Simulation summary

| compound | space group | case | method | remark | result |
|---|---|---|---|---|---|
| B2 nickel monoaluminide | Pm-3m, cubic | - | DFT (LDA) | - | electronic density of states near the Fermi level (within about 0.2 eV) 0.406 states/eV per atom; Fermi-surface average of v_F 7.276 10⁵ m/s |
| Ca2NdIn | Fm-3m, cubic | - | DFT-PBE | - | electronic density of states near the Fermi level (within about 0.2 eV) 2.392 states/eV per atom; Fermi-surface average of v_F 1.221 10⁵ m/s; spin polarization around the Fermi energy 82.74 %; highest spin magnetic moment among all atomic sites 3.456 μ_B |
| RuNiAl2 | P4/mmm, tetragonal | -2% biaxial strain in the (110) plane | DFT-PBEsol | - | electronic density of states near the Fermi level (within about 0.2 eV) 0.342 states/eV per atom; Fermi-surface average of v_F 5.402 10⁵ m/s; E_strained − E_unstrained 13.84 meV/atom; average in-plane stress (tensile positive) -9.079 GPa |
| AgPt3 | Pm-3m, cubic | on the lattice of AgAl3 | DFT-PBE | - | electronic density of states near the Fermi level (within about 0.2 eV) 1.042 states/eV per atom; intraband plasma frequency ω_p (isotropic average) 6.003 eV; bulk resistivity × MFP, directional mean 7.115 10⁻¹⁶ Ω m² |
| Nb2Se3 | P2_1/m, monoclinic | - | DFT-r2SCAN | - | electronic density of states near the Fermi level (within about 0.2 eV) 0.458 states/eV per atom |
| HfTaCSi | R3m, rhombohedral | -1.2% biaxial strain in the (0001) plane | DFT-PBE | - | electronic density of states near the Fermi level (within about 0.2 eV) 0.534 states/eV per atom; Fermi-surface average of v_F 4.737 10⁵ m/s; E_strained − E_unstrained 2.961 meV/atom; average in-plane stress (tensile positive) -2.719 GPa |
| Au3Sn | Fm-3m | - | TPSS | - | electronic density of states near the Fermi level (within about 0.2 eV) 0.210 states/eV per atom; Fermi-surface average of v_F 10.88 10⁵ m/s |
| Pt3Cd | Pm-3m | - | WC | - | electronic density of states near the Fermi level (within about 0.2 eV) 1.006 states/eV per atom |
| B2 LuAu | - | +2% biaxial strain in the (001) plane | DFT-r2SCAN | doubtful: the k-mesh, or the interpolation on it, may be too coarse | electronic density of states near the Fermi level (within about 0.2 eV) 0.470 states/eV per atom |
| Sb2GaP2As | Imm2, orthorhombic | on the lattice of In2GaP2As | DFT-PBEsol | - | electronic density of states near the Fermi level (within about 0.2 eV) 0.565 states/eV per atom |
| L11 NiCu | R-3m, rhombohedral | -1.6% uniaxial strain along [1-100] | WC | doubtful | electronic density of states near the Fermi level (within about 0.2 eV) 0.803 states/eV per atom |
| Ru3HgC | Pm-3m, cubic | on the lattice of Fe3HgC | LAK | - | electronic density of states near the Fermi level (within about 0.2 eV) 1.098 states/eV per atom |